{"compound": "PdCu2Si", "space_group": "I-4m2, no. 119", "method": "DFT-PBEsol", "density of states within about 0.2 eV of the Fermi energy [states/eV per atom]": 0.405, "total-energy difference E − E_I4/mmm [meV/atom]": -0.67}
{"compound": "ScCuAl4Ge2", "space_group": "R-3m, no. 166", "method": "DFT-PBEsol", "density of states within about 0.2 eV of the Fermi energy [states/eV per atom]": 0.199, "isotropic shear modulus μ (Hill approximation) [GPa]": 56.31, "VRH Young's modulus [GPa]": 139.7, "C11 [GPa]": 170.3, "C12 [GPa]": 64.03, "C13 [GPa]": 45.45}
{"compound": "PtCoNi4", "space_group": "Pmmm, no. 47", "method": "SCAN+rVV10", "density of states within about 0.2 eV of the Fermi energy [states/eV per atom]": 0.882, "DOS spin polarization near E_F [%]": -63.97, "highest spin moment of any atom [Bohr magnetons]": 2.041}
{"compound": "VPt", "space_group": "P4/mmm", "method": "DFT-r2SCAN", "density of states within about 0.2 eV of the Fermi energy [states/eV per atom]": 0.610, "avg. Fermi velocity v_F [10⁵ m/s]": 5.023, "isotropic shear modulus μ (Hill approximation) [GPa]": 150.4, "VRH Young's modulus [GPa]": 379.1, "C11 [GPa]": 570.6, "C12 [GPa]": 72.73}
{"compound": "PtNi6Ge", "space_group": "P-6m2", "system": "spins ferromagnetic", "method": "LDA (VWN)", "density of states within about 0.2 eV of the Fermi energy [states/eV per atom]": 1.670, "DOS spin polarization near E_F [%]": -21.87, "highest spin moment of any atom [Bohr magnetons]": 0.178}
{"compound": "V3Al", "space_group": "P6_3/mmc, no. 194", "method": "DFT-r2SCAN", "density of states within about 0.2 eV of the Fermi energy [states/eV per atom]": 1.331}
{"compound": "NpRh2Ge2", "space_group": "I4/mmm, no. 139", "system": "+4.5% strain applied along the [001] axis", "method": "DFT-HSE06", "density of states within about 0.2 eV of the Fermi energy [states/eV per atom]": 0.348, "DOS spin polarization near E_F [%]": 2.76, "highest spin moment of any atom [Bohr magnetons]": 3.811}
{"compound": "WV4", "space_group": "I4/m, no. 87", "system": "at the lattice parameters of WCr4", "method": "BEEF-vdW", "density of states within about 0.2 eV of the Fermi energy [states/eV per atom]": 1.225}
{"compound": "Sb2Ga3P4As", "space_group": "R3m, no. 160", "method": "DFT-r2SCAN", "density of states within about 0.2 eV of the Fermi energy [states/eV per atom]": 0.309}
{"compound": "Hf2Ti2IrCu", "space_group": "P4/mmm, no. 123", "system": "(001)-plane biaxial strain: -1.2%", "method": "DFT (LDA)", "density of states within about 0.2 eV of the Fermi energy [states/eV per atom]": 0.478, "energy relative to the unstrained structure [meV/atom]": 3.365, "⟨σ_∥⟩ (tension positive) [GPa]": -2.745}
{"compound": "BaMgZn2", "space_group": "R3m, no. 160", "system": "+1% strain applied along the [0001] axis", "method": "r²SCAN+SOC", "density of states within about 0.2 eV of the Fermi energy [states/eV per atom]": 0.700, "avg. Fermi velocity v_F [10⁵ m/s]": 4.164, "energy relative to the unstrained structure [meV/atom]": 0.437, "tension-positive uniaxial stress [GPa]": 0.463}
{"compound": "RuPd4Zn5", "space_group": "P4/mmm, no. 123", "method": "DFT-PBEsol", "remark": "doubtful", "density of states within about 0.2 eV of the Fermi energy [states/eV per atom]": 0.493}
{"compound": "ZrTa7", "space_group": "P4/mmm, no. 123", "method": "DFT-r2SCAN", "density of states within about 0.2 eV of the Fermi energy [states/eV per atom]": 1.411}
{"compound": "Fe2Ir4Pt3", "space_group": "C2/m, no. 12", "method": "DFT-PBEsol", "remark": "not the ground state", "density of states within about 0.2 eV of the Fermi energy [states/eV per atom]": 1.099, "DOS spin polarization near E_F [%]": 5.09, "highest spin moment of any atom [Bohr magnetons]": 2.692}
{"compound": "SbB2NAs2", "space_group": "Imm2, no. 44", "system": "at 3 GPa", "method": "DFT-r2SCAN", "density of states within about 0.2 eV of the Fermi energy [states/eV per atom]": 0.219}
{"compound": "PdAuSn6", "space_group": "R-3, no. 148", "method": "DFT-HSE06", "density of states within about 0.2 eV of the Fermi energy [states/eV per atom]": 0.314}
{"compound": "Sr2Cr2O5", "space_group": "Pmmm, no. 47", "system": "magnetic ordering: ferromagnetic", "method": "revTPSS", "remark": "doubtful", "density of states within about 0.2 eV of the Fermi energy [states/eV per atom]": 0.620, "DOS spin polarization near E_F [%]": 86.03, "highest spin moment of any atom [Bohr magnetons]": 2.513}
{"compound": "MoTaS2Se2", "space_group": "P-6m2, no. 187", "method": "rev-vdW-DF2", "density of states within about 0.2 eV of the Fermi energy [states/eV per atom]": 0.499}
{"compound": "BaNiGe2", "space_group": "Cmcm", "method": "r²SCAN+rVV10", "density of states within about 0.2 eV of the Fermi energy [states/eV per atom]": 0.605}
{"compound": "Sc2AgGa2", "space_group": "P4/mbm, no. 127", "method": "DFT (LDA)", "density of states within about 0.2 eV of the Fermi energy [states/eV per atom]": 0.675}
{"compound": "BaHg2P2", "space_group": "P-3m1, no. 164", "method": "DFT-HSE06", "density of states within about 0.2 eV of the Fermi energy [states/eV per atom]": 0.031}
{"compound": "Sr3PtAl2InSi2", "space_group": "Amm2", "method": "DFT-PBEsol", "density of states within about 0.2 eV of the Fermi energy [states/eV per atom]": 0.415}
{"compound": "NbSnS2Se2", "space_group": "P-3m1, no. 164", "method": "vdW-DF", "density of states within about 0.2 eV of the Fermi energy [states/eV per atom]": 0.411}
{"compound": "B2 RhAl", "space_group": "Pm-3m", "system": "+2% biaxial strain in the (110) plane", "method": "DFT-r2SCAN", "density of states within about 0.2 eV of the Fermi energy [states/eV per atom]": 0.303, "avg. Fermi velocity v_F [10⁵ m/s]": 5.340, "energy relative to the unstrained structure [meV/atom]": 12.06, "⟨σ_∥⟩ (tension positive) [GPa]": 7.028}